Simulation summary

La4N2S3 [C2/c]
functional: PET-OMAD-S (machine-learned potential)
volume per atom: 23.1 Å3/atom

CaHgF4 [P4/mmm]
functional: DFT-LDA
volume per atom: 13.1 Å3/atom

La2PtGe [Amm2]
functional: PET-OMat-S (machine-learned potential)
volume per atom: 26.6 Å3/atom

Pt2Cu2Al [I4/mmm]
functional: PET-OMat-S (machine-learned potential)
volume per atom: 13.7 Å3/atom

SrCaBr2 [R-3m], +3% uniaxial strain along [1-100]
functional: BLYP
volume per atom: 42.2 Å3/atom

CdHgSSe [P3m1]
functional: DFT-LDA
volume per atom: 26.2 Å3/atom

InGa5Se5S [Cm], under 2 GPa pressure
functional: HSE06+D3(BJ)
volume per atom: 22.7 Å3/atom

Sc4RuCo [I422]
functional: HSE03
volume per atom: 19.2 Å3/atom

CaCu4Bi2 [R-3m]
functional: r2SCAN+SOC
volume per atom: 19.5 Å3/atom

RbKBr2 [R-3m]
functional: DFT (PBEsol)
volume per atom: 37.7 Å3/atom

NaCl-type BaO, uniaxial strain ∥ [001]: +0.8%
functional: r2SCAN meta-GGA
volume per atom: 21.4 Å3/atom

SiSn3O8 [C2/m]
functional: DFT-LDA
volume per atom: 10.7 Å3/atom

Sr3Mn2O8 [R-3m]
functional: r2SCAN meta-GGA
volume per atom: 13.7 Å3/atom

In3P2N [I-4m2]
functional: PET-OMat-S (machine-learned potential)
volume per atom: 22.5 Å3/atom

Tl4H4Te3Se [P1]
functional: r2SCAN+D3(BJ)
volume per atom: 28.8 Å3/atom

YCoAl2 [Cmcm], uniaxial strain ∥ [100]: +1.5%
functional: r2SCAN+SOC
volume per atom: 17.7 Å3/atom